low quartz (SiO2), point defect Re_Si by HSE (remark: a further charge may be stable) => highest stable charge 2 e